compound	symmetry	method	result
cubic AlCLa3	Pm-3m	optB88-vdW	calculated band gap 0.00 eV
hexagonal Sc2Te	P6_3/mmc	HSE06	calculated band gap 0.00 eV
AuGeTaO5	C2/c	r2SCAN	average nearest-neighbor distance at the 7-coordinate Au site 2.618 Å
Hg5MgS4Te2	P3m1	MACE-MPA-0 (machine-learned potential)	mean atomic volume 29.5 Å³/atom